{"formula": "H3PO4-induced splitting of SiF3-OSiH3 (SiO2 model cluster) at its Si–O bond under aqueous conditions", "case": "explicit solvation by 3 further H2O, 1 mol dm⁻³ etchant, by an associative mechanism", "xc": "ωB97M-V/SMD//B3LYP-D4", "remark": "this method missed its lab check", "relative Gibbs energy of the post-reaction complex (25 °C, separated reactants as zero) [kJ/mol]": 25.7}
{"formula": "ZnGaInO4", "sg": "P2/m, #10", "case": "N on the O site adjacent to N on the O site, Ga and Zn ordered in rows, charge -1, spin 1/2, on the O site with 2 Ga and 2 Zn at a mean 2.03 Å and the O site with 2 Ga and 2 Zn at a mean 2.03 Å, about C1 symmetry, nucleus: O with 1 Ga at 1.84 Å and 2 Zn at 1.92 to 2.02 Å, 2.83 Å from the atom with the most spin", "xc": "r2SCAN on HSE06 geometries", "integrated spin magnetization in the atom's Voronoi volume [electrons]": 0.042}
{"formula": "AbbA CbA stacking of PtSSe (S-Pt-Se, bottom to top) on GaS", "case": "registry given bottom first, anions in caps, strained to a shared lattice constant a", "xc": "r2SCAN+rVV10", "remark": "not checked against measurements", "E_VBM − E_vac (top-side vacuum, k at 0.23 of Γ→K) [eV]": -5.473, "share of the VBM partial charge density in layer 1 from the bottom [%]": 43, "share of the VBM partial charge density in layer 2 from the bottom [%]": 57, "E_CBM(0.77 Γ→K) − E_vac (top side) [eV]": -4.112, "CBM weight on layer 1 from the bottom [%]": 2, "CBM weight on layer 2 from the bottom [%]": 98}
{"formula": "single arsenic vacancy near the interface of fully strained In0.5Ga0.5P on (001)-oriented GaAs", "case": "7.7 Å into the GaAs from interface 1, site bonded to 4 Ga", "xc": "HSE06", "remark": "one site in one model; a metastable level; the defect moves or rebonds away from this site; not converged with the cell's size; this method missed its lab check", "Et − Ev (-1/-2), GaAs [eV]": 1.18, "trap depth below the GaAs conduction band edge, -1/-2 transition [eV]": 0.07, "Et − Ev (-1/-2), In0.5Ga0.5P [eV]": 1.53, "trap depth below the In0.5Ga0.5P conduction band edge, -1/-2 transition [eV]": 0.23, "Et − Ev (-2/-3), GaAs [eV]": 0.72, "trap depth below the GaAs conduction band edge, -2/-3 transition [eV]": 0.53}
{"formula": "adsorbate-free Al(111)", "case": "surface Al atom (bonded to 9 Al, and to Si of the adsorbate; 0.3 Å above the adsorbate-free surface's top heavy atom) beside intact adsorbed SiH2I2, surface concentration Γ = 0.91 nm⁻²", "xc": "r2SCAN on r2SCAN+rVV10 geometries", "initial-state Bader charge of Al (no core hole) [e]": 0.58, "final-state partial charge on Al from Bader analysis, including the charge of the core hole [e]": -0.95}
{"formula": "polar orthorhombic (Pca21) Hf0.5Zr0.5O2 with Al on 12.5% of the cation sites and Mo on 6.25% of the cation sites", "case": "stress-free, one quasi-random Hf13Zr13Al4Mo2O64 cell, single domain, axis 1 the long one and 3 along the polarization as counted from fluorite", "xc": "LDA", "remark": "not checked against measurements; uncertain, as one strain is very soft", "33 component of the piezoelectric strain tensor d [pm/V]": -5.3, "31 component of the piezoelectric strain tensor d [pm/V]": -8.7, "32 component of the piezoelectric strain tensor d [pm/V]": -5.3, "15 component of the piezoelectric strain tensor d [pm/V]": -12.9, "24 component of the piezoelectric strain tensor d [pm/V]": 11.1}
{"formula": "interstitial In near a-SiO2 on a-InGaZnO4, model 2", "case": "distance to interface 1 = 0.6 Å, in a-SiO2, CN(O) = 6 at q = +3, CN(O) = 6 at q = +1", "xc": "r²SCAN", "remark": "one site in one model; one charge is only metastable; includes a wider rearrangement of the stack; not converged with the cell's size; the same calculation in HSE06 missed its lab check", "(+3/+2) charge transition level above the VBM of amorphous InGaZnO4 [eV]": 2.27, "(+3/+1) charge transition level above the VBM of amorphous InGaZnO4 [eV]": 1.61}
{"formula": "ordered Ga0.75Al0.25P", "sg": "P-43m, #215", "case": "Sc on the Al site, ordered alloy, at the chemical-potential limit that minimizes the defect formation energy, μ_Sc = -2.35 eV and μ_Al = -0.44 eV referenced to the elements", "xc": "r2SCAN with HSE06 band edges", "remark": "not checked against measurements", "defect formation energy at the valence band maximum (q = 0) [eV]": 1.82, "defect formation energy at the valence band maximum (q = -1) [eV]": 4.19, "formation energy (EF = Eg/2) [eV]": 1.82}
{"formula": "an extra Be atom in amorphous Ti42Si8N50", "case": "relaxed from the largest voids, mean over sites", "xc": "r²SCAN", "remark": "this method missed its lab check; a learned potential made the glass; single hops understate the barrier to diffusion", "smallest single-jump activation barrier [eV]": 0.98, "solution energy at the transition state of the lowest-barrier hop (bulk Be reference) [eV]": 0.44}
{"formula": "adsorbed NO on β-Ga2O3(010) after fluorination to 2.9 terminal plus 8.7 bridging F per nm²", "case": "intact molecule, surface coverage 0.73 nm^-2", "xc": "HSE06-D3//r2SCAN+rVV10", "remark": "not checked against measurements; the surface is metastable, as it has a lower form", "adsorption energy (negative if bound) [eV]": -0.56}
{"formula": "isolated Co adatom at a close-packed step edge of Ta(110)", "xc": "transition-state theory on r2SCAN+rVV10 with PBEsol's prefactor", "remark": "this method missed its lab check on barriers; functionals disagree on its spin; the slab's magnetism may be an artefact", "downhill hop rate across the step edge, per path, 25 °C [s⁻¹]": 5.9e-09, "downhill hop rate across the step edge, per path, 100 °C [s⁻¹]": 8.3e-05, "downhill hop rate across the step edge, per path, 250 °C [s⁻¹]": 4.5, "downhill hop rate across the step edge, per path, 400 °C [s⁻¹]": 1900}
{"formula": "OsAl", "sg": "Pm-3m", "case": "I trapped at a vacancy of Os, I next to 8 Al and 6 Os, including the vacancy's formation, I taken from I2 gas, removed Os referred to the pure element", "xc": "PBEsol on rescaled r2SCAN geometries", "remark": "not checked against measurements", "solution energy without ZPE correction [eV]": 3.81, "solution energy with zero-point vibrational energy (ZPVE) evaluated at the r2SCAN level [eV]": 3.82}